First-principles data

r2SCAN on r2SCAN+rVV10 geometries run on bare Ir(111), Si atom (in Cl2Si; bonded to 2 Cl, and to 3 Ir of the surface) of reacted SiHCl3 (split into Cl2Si (on Ir), H (on Ir) and Cl (on Ir)), coverage 0.98 per nm² (remark: other products may be lower) finished: ground-state q_Bader(Si) = 2.25 e, Bader atomic charge q(Si) in the core-hole final state, hole charge counted = 1.10 e, ΔN_Bader of the adsorbate (core-hole state minus ground state, overestimates charge transfer) = 1.72
transition-state theory on optB88-vdW//r2SCAN+rVV10 run on Cu₂O(100) with 5.6 bridging OH/nm² (model of native copper oxide), reaction Ru(cymene)(chd) → Ru(cymene)* + chd (with one of the surface's OH pulled off it and onto the Ru in the product's settled form; Ru(cymene)(chd) = (1,3-cyclohexadiene)(p-cymene)ruthenium), 1.43 nm² supercell, gas pressure 10 Pa (remark: r2SCAN+rVV10 missed its lab check on sticking probabilities; a higher saddle may lie on the way; a lower path may exist; crowded by its periodic images; the saddle may be that of another motion; with estimated vibrations) finished: base-10 logarithm of the per-site net rate in s⁻¹ at 150 °C, assuming no competing reactions = -16.4, base-10 logarithm of the per-site net rate in s⁻¹ at 250 °C, assuming no competing reactions = -13.3, base-10 logarithm of the per-site net rate in s⁻¹ at 350 °C, assuming no competing reactions = -11.6, base-10 logarithm of the per-site net rate in s⁻¹ at 450 °C, assuming no competing reactions = -10.4
r2SCAN run on an O vacancy with 2 N in place of 2 O beside it near the interface of amorphous Al2O3 on amorphous InGa3Zn2O8, 0.3 Å into the amorphous InGa3Zn2O8 from interface 1 (remark: one site in one model; includes a wider rearrangement of the stack; a lower structure may be missing; the defect moves or rebonds away from this site; not checked against measurements) finished: defect passivation energy versus isolated N₂ and O₂ molecules, negative if exothermic, EF at mid-gap of amorphous InGa₃Zn₂O₈ = 8.21 eV
r2SCAN + SOC run on NiPd2Te2 in Ibam, r2SCAN structure, axes c < a < b finished: specific Sharvin conductance, (001) plane = 0.386 ×10¹⁵ S/m², specific Sharvin conductance, (100) plane = 0.387 ×10¹⁵ S/m², specific Sharvin conductance, (010) plane = 0.400 ×10¹⁵ S/m², specific Sharvin conductance, (110) plane = 0.407 ×10¹⁵ S/m², specific Sharvin conductance, (101) plane = 0.388 ×10¹⁵ S/m², specific Sharvin conductance, (011) plane = 0.395 ×10¹⁵ S/m²
rev-vdW-DF2 on r2SCAN+rVV10 geometries run on Si₂₇C₁₈O₄₅H₅₄ supercell representing low-k OSG (SiCOH) with 2 terminal methyls per 3 Si, reaction Si-O + H2 → Si-H + H-O of one molecule with one Si-O bond, on average for 3 bonds taken as representative (remark: the same calculation in r2SCAN+rVV10 missed its lab check on reaction energies; the glass is a bond-switching model) finished: energy change on reaction, starting from the free gas and the gas-free glass (negative when favoured) = 1.15 eV
ωB97M-V//ωB97X-D3(BJ) run on the gas-phase dissociative ionization e⁻ + N2F4 → NF2⁺ + NF2 + 2 e⁻, parent molecule: tetrafluorohydrazine finished: thermochemical threshold at 0 K = 12.35 eV
RPBE//rev-vdW-DF2 run on surface reaction TaI₅* + H* → TaI₄* + HI* on the Si-terminated TaSi₂(101̄2) surface (remark: this method puts whole depositions too far uphill) finished: reaction energy at infinite separation of the adsorbed species = 0.10 eV
transition-state theory on r2SCAN+rVV10 run on a-SiO₂ in the dried state (surface concentration of free OH: 1.4/nm²) with Si sites that are strained and exposed, reaction Ge2H6 → GeH2(GeH3)* + H* (opening one of the surface's Si-O bonds), 1.45 nm² supercell, gas pressure 10 Pa (remark: this method missed its lab check on sticking probabilities; one patch of a glass that a learned potential made; the slab has a lower form) finished: Arrhenius Ea of the reaction from the adsorbed state at 250 °C = 0.61 eV, log10(A / s⁻¹) for the reaction from the adsorbed state at 250 °C = 11.2, log10 of the surface reaction rate constant relative to the adsorbed state, k in s⁻¹, T = 250 °C = 5.3, log10 of the reverse rate constant in s⁻¹ at 250 °C = 1.4, log10 of the one-way (forward) rate per site in s⁻¹ at 250 °C, with no reverse reaction = -2.5
r2SCAN+rVV10 run on (2×1) phase of Cl-covered Si(001), band of the umbrella of GeH3 bonded to Ge (one mode per cell) at the reacting site after the step GeH4(g) + Cl* → GeH3* + HCl(g) (at a surface Ge atom next to Si), cell area 2.4 nm² (remark: the product may have lower forms) finished: harmonic frequency = 749 cm^-1, harmonic wavenumber with deuterium substituted for hydrogen = 537 cm^-1
r2SCAN+rVV10 run on Cl-adsorbed Ag(111) (θ = 3.5 Cl/nm², initially adsorbate-free surface), reaction HCl(g) → Cl(surface) + 1/2 H2(g), 0.86 nm² surface cell (remark: this method missed its lab check) finished: mean energy change of the reaction on going from zero to this coverage = -1.07 eV
HSE06 on r2SCAN geometries run on InGaZnO₄ with an amorphous structure, Zn atom (bonded to 5 O; 3.08 Å from the defect) at an O vacancy holding one H (charge +1; as H on metal; the missing O was bonded to 1 In, 1 Ga and 2 Zn; nearest metals Ga at 2.0 Å, Zn at 2.2 Å, Zn at 2.4 Å, In at 3.0 Å and Ga at 3.1 Å) (remark: such values missed their lab check; a learned potential made the glass; the sign means little, as η is near 1) finished: electric quadrupole interaction constant C_Q(⁶⁷Zn) = -14.8 MHz
scalar-relativistic r2SCAN run on two-atom system of uncharged O and Xe in free space, lowest potential curve found, separated-atom asymptote set to zero (remark: not checked against measurements) finished: interatomic potential at 1.1 Å = 43.30 eV, interatomic potential at 1.2 Å = 25.22 eV, interatomic potential at 1.3 Å = 14.31 eV, interatomic potential at 1.4 Å = 7.851 eV, interatomic potential at 1.5 Å = 4.111 eV, interatomic potential at 1.6 Å = 2.029 eV
PBEsol run on dinickel silicide in Pnma, No. 62, tungsten-for-silicon substitution (W_{Si}) (remark: not checked against measurements) finished: relative formation energy of W (most stable site = 0) under extreme Ni-rich conditions, at which a native defect forms at no energy cost = 0.00 eV, relative formation energy of W (most stable site = 0) under extreme Si-rich conditions, at which a native defect forms at no energy cost = 2.91 eV, defect formation energy relative to the lowest-energy W site, with chemical potentials halfway between their extremes = 1.28 eV
r2SCAN-D4/SMD//B3LYP-D4 run on OH⁻-induced Si–N bond scission at the SiF₂-NH unit of the silicon nitride model ring SiF₂NH(SiH₂NH)₂ in water, extra explicit waters: 3, etchant: 1 M, mechanism: associative (remark: this method missed its lab check; ωB97M-V's Si-N barriers are far below those from measured etch rates) finished: free energy of activation ΔG_act (25 °C, max. rise from reactants or any prior minimum) = 49.4 kJ mol⁻¹, log10 of the Eyring rate constant per bond (s⁻¹) at 25 °C and 1 M etchant = 4.1
ωB97M-V//ωB97X-D3(BJ) run on gas-phase dissociative ionization e⁻ + GaBr3(thf) → GaBr2(thf)⁺ + Br + 2 e⁻, thf: tetrahydrofuran (remark: not checked against measurements) finished: thermochemical threshold at 0 K = 9.97 eV
HSE06 + transition-state theory with a kT/h prefactor run on an O vacancy near the interface of amorphous Al2O3 on amorphous InGaZnO4, 2.0 Å into the amorphous Al2O3 from interface 1, total charge +1, reaction: H in the O vacancy → the vacancy + H on a nearby anion (remark: one path at one site in one model; the products have a lower arrangement; not checked against measurements) finished: common logarithm of the zero-point-corrected back-reaction rate in s⁻¹ at 125 °C = 2.8, common logarithm of the zero-point-corrected back-reaction rate in s⁻¹ at 400 °C = 7.1